Simulation summary

schreibersite (Fe3P) was studied in PBE+U, where its volume equals 13.5 Å³ per atom.